Task: estimate the PBE result for tetragonal InLiO(110) (P4/mmm, No. 123) (4.3 Å film).
Answer: E_surf 0.45 J/m^2

Q: What does PBE give for fluorite CaF2(111) (15.6 Å film) (remark: doubtful: it includes the strain energy of another functional's geometry)?
A: The E_surf is 0.33 J/m^2.
As measured, the (111) surface of CaF2 (Fm-3m) has a surface energy of 0.45 J/m² ((111) face, 298 K).